We ran PBEsol on r2SCAN geometries on N on O's site (4.5 Å into the monoclinic HfO2(010) from the electrode's outer plane; nearest its centre are N at 0.0 Å, Hf at 2.0 Å and Hf at 2.0 Å) in a stack of Mo(110)/m-HfO2(010)/Mo(110) stack with 5.6 extra O atoms per nm² (remark: atoms' shifts narrowly missed their lab check; one small model of the interface) and found that its defect-induced ΔEB(Hf 4f) (initial state, one atom 2.0 Å from the defect center, lower of 2 distinct values there) is -0.61 eV, its defect-induced chemical shift of the hafnium 4f binding energy (initial state, one atom, higher-valued of 2 environments at 2.0 Å from the defect centre) is -0.52 eV, its defect-induced initial-state Hf 4f CLS of a single atom at 2.1 Å from the centre of the defect is -0.43 eV, its defect-induced initial-state O 1s CLS of a single atom at 2.6 Å from the centre of the defect is -0.19 eV, its defect-induced ΔEB(O 1s) (initial state, one atom 2.7 Å from the defect center, lower of 2 distinct values there) is -0.20 eV and its defect-induced chemical shift of the oxygen 1s binding energy (initial state, one atom, higher-valued of 2 environments at 2.7 Å from the defect centre) is -0.11 eV.